{"compound": "WReS2Se2", "space_group": "Pm", "method": "DFT (LDA)", "N(E) within ~0.4 eV of E_F [states/eV per atom]": 0.395}